substitutional Ti on the Si site with added H near the Si4O5N2/Si(001) interface, 3.1 Å from interface 1 on the Si side; r2SCAN (remark: one site in one model; shallow levels aren't counted; the passivant doesn't stay bonded at the defect; includes a wider rearrangement of the stack); stable charge with the Fermi level at the VBM of Si 1 e; stable charge with the Fermi level at the CBM of Si -1 e
interstitial H near the interface of HfO2/SiO2 on Si(001) (model 2), 0.6 Å into the Si from interface 4, the lower (001) face of Si against SiO2, bonded to 1 O at charge +1, bonded to 1 Hf + 1 Si at charge -1; HISS (remark: one site in one model; shallow levels aren't counted; its depth differs with its charge); stable charge with the Fermi level at the VBM of Si 1 e; stable charge with the Fermi level at the CBM of Si -1 e
N replacing Si near the interface of SiO2 on Si(001), 1.4 Å into the Si from interface 2, Si coordination 4; TASK (remark: one site in one model; shallow levels aren't counted); stable charge with the Fermi level at the VBM of Si 0.00 e; stable charge with the Fermi level at the CBM of Si -1 e